First-principles data

[PBEsol+DMFT] HfCr3Ge2 (space group P63/mmc, No. 194): largest paramagnetic-state d-shell local moment at long times = 1.097 Bohr magnetons, highest instantaneous on-site magnetic moment of the d electrons = 2.255 Bohr magnetons
[LDA] SnGe3 (space group C2), (100) surface, 16.7 Å film, hydrogen-capped: E_vac − E_VBM = 4.31 eV
[PET-OMAD-S (machine-learned potential)] BaMgGe (space group P4/nmm, No. 129): elastic stiffness c44 = 17.35 GPa, Poisson's ratio (Voigt–Reuss–Hill average) = 0.216, speed of sound (longitudinal, polycrystalline) = 3.651 km/s, polycrystalline transverse sound velocity = 2.197 km/s, elastic Debye temperature θD = 238.5 K
[r²SCAN+rVV10] TiZrTaSe6 (space group R3, No. 146): electronic density of states near the Fermi level (within about 0.2 eV) = 0.414 states/eV per atom
[GGA-PBEsol] AgZnCdAlS4 (space group I-4): speed of sound (longitudinal, polycrystalline) = 4.892 km/s, polycrystalline transverse sound velocity = 2.323 km/s, elastic Debye temperature θD = 280.9 K
[MACE-MPA-0 (machine-learned potential)] CaCuAu3Al8 (space group C2/m): enthalpy of formation = -0.31 eV per atom
[vdW-DF-cx] CaTlI3 (space group P21/m, No. 11), 2D form, 3-layer slab: E_vac − E_CBM = 2.58 eV
[optPBE-vdW] SrYSb (space group I4/mmm, No. 139), (001) surface, 8.6 Å slab: electron work function = 2.40 eV
[HSE06+D3(BJ)] VSn2Se6 (space group R-3, No. 148) (remark: not the ground state; doubtful): electronic density of states near the Fermi level (within about 0.2 eV) = 0.312 states/eV per atom
[HSE] NbPt7 (space group P-1, No. 2): electronic density of states near the Fermi level (within about 0.4 eV) = 0.551 states/eV per atom
[PET-OMAD-S (machine-learned potential)] Li2HPS4 (space group P1, No. 1): B0 = 22 GPa
[SevenNet-0 (machine-learned potential)] CdSn6ZnO8 (space group Pm, No. 6), neutral point defect V_O (site 6 of 8), vs. pure elements, 32 atoms/cell (remark: doubtful: it includes the strain energy of another functional's geometry): ΔEf = 2.56 eV
[r²SCAN+D3(BJ)] MoReS3Se (space group Cm, No. 8): lattice constant a = 12.67 Å, lattice constant b = 3.182 Å, cell length c = 5.531 Å, calculated density = 6.886 g/cc, average nearest-neighbor distance = 2.400 Å, lattice parameter β (conventional cell) = 98.39 °
[r²SCAN] Co7Cu (space group Fm-3m, No. 225), point defect Au_Cu, site fraction 1/4: substitution energy E_sub = 0.58 eV
[r²SCAN+rVV10] orthorhombic CsO4I (space group Pnma), (001) surface, 21.6 Å film: surface energy per unit area = 0.20 J/m^2
[r²SCAN-L] sudovikovite (PtSe2), point defect Rh_Pt, site fraction 1/9 (remark: doubtful: it includes the strain energy of another functional's geometry): substitution energy E_sub = -0.18 eV
[HSE12] BaIrGa2 (space group R-3m, No. 166), (11-20) surface, 4.3 Å slab: electron work function = 2.58 eV
[WC] Co3Ni (space group P-6m2, No. 187): electronic density of states near the Fermi level (within about 0.4 eV) = 1.012 states/eV per atom, spin polarization P close to the Fermi level = -57.23 %, maximum local spin moment = 1.668 Bohr magnetons
[rVV10] HfZrTiS6 (space group Cm, No. 8), 2D form, 2-layer slab: E_vac − E_CBM = 5.75 eV
[r²SCAN] HfZrAsP (space group P-6m2, No. 187), point defect Se_P, site fraction 1/8: lattice constant a = 3.754 Å, cell length c = 12.61 Å, average distance from the dopant site to its 6 nearest neighbors = 2.691 Å, relative change in volume per atom = 0.744 %
[LDA] CsRb3Cu2P2 (space group Pm), K substituting for Cs, 1 in 4: calculated widest band gap in the vicinity of the Fermi level = 0.872 eV, calculated HOMO-LUMO gap = 0.872 eV
[GGA-PBEsol] Sn2Ge2Si9C (space group Cm): polycrystalline transverse sound velocity = 3.730 km/s, elastic Debye temperature θD = 452.5 K
[GGA-PBEsol] Pb3CdSnTe5 (space group Cm, No. 8) (remark: doubtful: it relaxed to a cell whose proportions differ from the given one's by over 8%; without LO-TO splitting): top zone-centre optical mode = 130 cm^-1
[HSE] Sc3Mn2PdGe3 (space group Amm2, No. 38) (remark: not the ground state; doubtful: it includes the strain energy of another functional's geometry): enthalpy of formation = -0.74 eV per atom